First-principles data

At the SCAN level, a neutral Te-on-Bi antisite in PtBiTe in P213 (24-atom cell, from the pure elements) (remark: doubtful: it includes the strain energy of another functional's geometry) shows a formation energy E_f of 0.17 eV.

At the DFT (PBEsol) level, orthorhombic Fe4Ni in Fmmm shows a volume of 10.8 Å^3/atom.

At the SCAN level, trigonal Li6Ta2NbO6 in P-31m shows a density of states within about 0.4 eV of the Fermi energy of 0.165 states/eV per atom.

According to PBE+D3(BJ), a trigonal Ga2NAs(11-20) slab in P3m1 (7.3-Å-thick slab) has an ionization potential of 4.98 eV.